Simulation summary

Compound, Symmetry, System, Method, Remark, Result
Al1 Cu1 In4 Se8, "P4̄2m, no. 111", -, r2SCAN+D3(BJ)-ATM, doubtful, directional harmonic mean hole mass ⟨1/mh*⟩⁻¹ 1.577 m₀
Co3 Ni1 Ta2, "R3̄m, no. 166", -, mBEEF, doubtful: the cell and its end members may not have kept one structure, mixing energy relative to TaCo₂ and TaNi₂ in the Fd3̄m structure 11.73 meV atom⁻¹
Hg1 O8 W2 Zn3, "P1, no. 1", +1.2% strain applied along the [001] axis, HSE06 hybrid DFT, -, calculated energy band gap 2.02 eV
In3AlBi4, P-4m2, -, r2SCAN meta-GGA, -, crystallographic density Dx 6.790 g/cm³; average distance from each atom to its closest neighbor 2.868 Å; unit-cell parameter a 4.714 Å; unit cell dimension c 13.29 Å; mean bond length between the Bi site and its 4 nearest neighbours 2.884 Å
P1 Ti1 W1, "Pmmn, no. 59", -, MS-B86bl, -, N(E) within ~0.2 eV of EF 0.592 states/eV per atom
CoRh2Ir, I-4m2, -, r2SCAN meta-GGA, -, crystallographic density Dx 14.24 g/cm³; average distance from each atom to its closest neighbor 2.651 Å; unit-cell parameter a 3.791 Å; unit cell dimension c 7.416 Å; mean bond length between the Ir site and its 12 nearest neighbours 2.661 Å
CaAuZn2Si, I4mm, -3.6% uniaxial strain along [100], DFT-LDA, -, lowest optical phonon frequency at Γ (imaginary shown as negative) 96.05 cm-1
Au1 Pd2 Zr1, "Fmmm, no. 69", -, HSE06 hybrid DFT, -, volume 16.6 A^3/atom
Pd4 Sb4 Zr3, "I4̄2m, no. 121", -, HSE06 hybrid DFT, without LO-TO splitting, highest optical phonon frequency at Γ 223 cm-1
Ge2 Si1, "Imm2, no. 44", -, MACE-MPA-0 (machine-learned potential), -, volume 22.2 A^3/atom
Pd2 Pt1 Ti1, "P4/mmm, no. 123", -, DFT (PBEsol), -, direction-averaged resistivity scaling figure of merit (ρ0λ) 37.21 10⁻¹⁶ Ω m²; basal-plane ρλ 34.81 10⁻¹⁶ Ω m²; c-axis resistivity scaling figure of merit (ρ0λ) 43.17 10⁻¹⁶ Ω m²; Poisson's ratio from the Hill-averaged bulk and shear moduli 0.286; aggregate compressional wave velocity VP 5.407 km/s; polycrystalline shear wave velocity 2.958 km/s
Pt1 S4 Se2 Sn2, "P3m1, no. 156", -, rVV10, -, lowest optical phonon frequency at Γ (imaginary shown as negative) 24.93 cm-1
Ga3 N2 P1, "P31m, no. 157", -, HSE06 hybrid DFT, -, calculated energy band gap 1.12 eV
Ga2 Ir2 Mg1 Y1, "P3̄m1, no. 164", under biaxial strain of +1% in the (0001) plane, MACE-MPA-0 (machine-learned potential), -, strain energy Es 2.509 meV atom⁻¹; avg. in-plane stress (+ = tension) 2.228 GPa
Li2 Mg1 N2 Zn1, "R3m, no. 160", "[112̄0], [11̄00] shear strain component = +3%", DSH, -, calculated energy band gap 3.10 eV
F6 Li2 Na1 Zn1, "I4/m, no. 87", -, r2SCAN meta-GGA, -, formation energy per atom -2.44 eV per atom
Br4 K2 Rb1 Tl1, "P2/m, no. 10", -, r2SCAN meta-GGA, doubtful, directional harmonic mean hole mass ⟨1/mh*⟩⁻¹ 1.733 m₀
MgCa3O4, Pmmm, -, HSE06 hybrid DFT, -, calculated energy band gap 5.62 eV
Al2 Ge1 Ru2, "P3̄m1, no. 164", -, BEEF-vdW, -, formation energy per atom -0.35 eV per atom
Al2 Mo1 Nb1, "P4/mmm, no. 123", -, r2SCAN meta-GGA, -, formation energy per atom -0.23 eV per atom
Ga2 S2 Se1, "Cc, no. 9", "ε_biax = -3% in the (001) plane, all other strains zero", HSE06 hybrid DFT, without LO-TO splitting, highest optical phonon frequency at Γ 409 cm-1
As1 B3 N2, "I4̄m2, no. 119", at 5 GPa, GFN1-xTB (tight binding), -, calculated smallest valence-to-conduction band gap at the same k-point 3.414 eV
In3 Mg2 Rh1, "R3̄m, no. 166", -, HSE06 hybrid DFT, -, N(E) within ~0.4 eV of EF 0.285 states/eV per atom; highest zone-center phonon frequency of the computed cell 252.1 cm-1
Cs2K2ZnP2, R-3m, +1.5% biaxial strain in the (11-20) plane, HSEsol, -, calculated energy band gap 1.46 eV